First-principles data

gaseous SnMe3(GeH3), name: (germyl)trimethyltin
functional: ωB97M-V//ωB97X-D3(BJ)
remark: the ion is at best metastable
share of the extra electron's orbital in the relaxed anion that lies outside the free atoms' occupied shells: 5 %
root-mean-square radius of the extra electron's orbital in the relaxed anion: 2.7 Å

gaseous GaMe2(NEt2), name: (diethylamido)dimethylgallium
functional: ωB97M-V//ωB97X-D3(BJ)
remark: the ion is at best metastable
share of the extra electron's orbital in the relaxed anion that lies outside the free atoms' occupied shells: 13 %
root-mean-square radius of the extra electron's orbital in the relaxed anion: 2.5 Å

gaseous AlMe2(NiPr2), name: (diisopropylamido)dimethylaluminium
functional: ωB97M-V//ωB97X-D3(BJ)
remark: the ion is at best metastable
share of the extra electron's orbital in the relaxed anion that lies outside the free atoms' occupied shells: 18 %
root-mean-square radius of the extra electron's orbital in the relaxed anion: 2.8 Å

gaseous Ru(CO)3(PF3), name: tricarbonyl(trifluorophosphine)ruthenium
functional: ωB97M-V//ωB97X-D3(BJ)
share of the extra electron's orbital in the relaxed anion that lies outside the free atoms' occupied shells: 8 %
root-mean-square radius of the extra electron's orbital in the relaxed anion: 2.1 Å